## monoclinic Sr8Ca3 (C2/m)
r2SCAN results
average Bader charge of Sr: 0.46 e
average Bader charge of Ca: -1.22 e